Computed values

1. Mg₂SbH (space group P4/nmm): hybrid DFT (HSE06) (remark: doubtful: it includes the strain energy of another functional's geometry) ΔH_f -0.24 eV/atom
2. Zr₂Hf₂Se₃S₂Te₃ (space group Pm): vdW-DF-cx (remark: doubtful: it includes the strain energy of another functional's geometry) ΔH_f -1.24 eV/atom